Calculated properties

| Compound | Space group | Case | Method | Remark | Surface energy [J/m2] |
|---|---|---|---|---|---|
| CoPtNiAl | R3m | (11-20) facet, 5.4 Å film | DFT-r2SCAN | doubtful: it includes the strain energy of another functional's geometry | 1.65 |
| Sc6Zn5Si | Cmmm | (010) facet, 7.0 Å film | HISS | doubtful: it includes the strain energy of another functional's geometry | 1.52 |
| Pd2B | Pnnm | (010) facet, 12.7 Å film | optB88-vdW | doubtful: it includes the strain energy of another functional's geometry | 1.83 |
| Y3CoTe | P21/m | (110) surface, 6.9 Å film | vdW-DF2 | doubtful: it includes the strain energy of another functional's geometry | 0.92 |
| Sc5Ir4In | P4/mmm | (101) facet, 9.2 Å film | DFT-HSE06 | doubtful: it includes the strain energy of another functional's geometry | 2.10 |
| VWGeSi3 | P4mm | (110) surface, 9.0 Å film | DFT-PBEsol | - | 2.31 |
| B19 TiAu martensite | - | (100) facet, 18.4 Å film | EAM (force field) | - | 1.04 |
| Mn2CuAs2O8 | P-1 | (001) facet, 18.5 Å film | DFT-PBEsol | - | 0.37 |
| VW | Cmmm | (100) surface, 10.7 Å film | r2SCAN+D3(BJ)-ATM | doubtful: it includes the strain energy of another functional's geometry | 3.80 |
| ordered Cd0.25Zn0.75S | Cm | (010) facet, 7.7 Å film | PET-MAD-S 1.6 (machine-learned potential) | - | 0.43 |
| SnNi2Se3 | P-3m1 | (0001) facet, 10.1 Å film | DFT-r2SCAN | - | 0.25 |
| Ag2S3 | Fdd2 | (010) surface, 12.3 Å film | DFT-PBEsol | - | 0.21 |
| MgZn2Al2 | I4/mmm | (100) facet, 5.8 Å film | TM | doubtful: it includes the strain energy of another functional's geometry | 1.26 |
| SrMg2Y | P4/mmm | (110) facet, 8.4 Å film | DFT-HSE06 | doubtful: it includes the strain energy of another functional's geometry | 0.72 |
| BaAg2GeS4 | I222 | (010) facet, 10.3 Å film | rSCAN | doubtful: it includes the strain energy of another functional's geometry | 0.33 |
| Hf2ZnC | R-3m | (11-20) facet, 4.9 Å film | PET-MAD-S 1.6 (machine-learned potential) | - | 2.40 |
| FrNa2AsS4 | I-42m | (100) surface, 14.4 Å film | DFT-r2SCAN | - | 0.27 |
| Cr2Mn | P-3m1 | (10-10) facet, 10.2 Å film | vdW-DF3-opt1 | doubtful: it includes the strain energy of another functional's geometry | 3.48 |
| Ti3VC2N2 | Cm | (010) facet, 7.4 Å film | DFT-HSE06 | doubtful: it includes the strain energy of another functional's geometry | 3.15 |
| Hf3SiN | Cmcm | (110) surface, 6.4 Å film | DFT-r2SCAN | - | 2.36 |
| Ca3Pd2Au | P4/mmm | (110) facet, 4.9 Å film | r2SCAN+SOC | doubtful: it includes the strain energy of another functional's geometry | 0.70 |
| TaW2Mo4 | I4mm | (110) facet, 11.1 Å film | r2SCAN+D3(BJ) | doubtful: it includes the strain energy of another functional's geometry | 3.71 |
| SnS | P212121 | (001) surface, 19.4 Å film | WC | doubtful: it includes the strain energy of another functional's geometry | 0.26 |
| Sr2YS3 | P-3m1 | (11-20) facet, 8.1 Å film | DFT-r2SCAN | - | 0.99 |
| Sr2RuGa3 | P63/mmc | (10-10) surface, 5.0 Å film | DFT-HSE06 | doubtful: it includes the strain energy of another functional's geometry | 0.68 |
| Ta2Mn | I4/mmm | (001) surface, 4.8 Å film | MS-B86bl | doubtful: it includes the strain energy of another functional's geometry | 3.17 |
| Mg3LaY2Ir3 | Amm2 | (010) surface, 18.8 Å film | PET-OMat-S (machine-learned potential) | - | 1.11 |
| Cd2Mn3O8 | C2/m | (110) facet, 15.1 Å film | DFT-r2SCAN | not the ground state | 1.22 |
| Sc4AgZn2Al | R-3m | (10-10) facet, 5.5 Å film | PET-MAD-S 1.6 (machine-learned potential) | - | 1.49 |
| Nb2O3 | R-3 | (10-11) surface, 12.5 Å film | DFT-PBEsol | - | 0.86 |
| PdPtGe | P3m1 | (11-20) surface, 4.1 Å film | SevenNet-l3i5 (machine-learned potential) | - | 1.11 |
| Y4NbN5 | I4 | (110) facet, 10.6 Å film | HSE12s+SOC | doubtful: it includes the strain energy of another functional's geometry | 1.79 |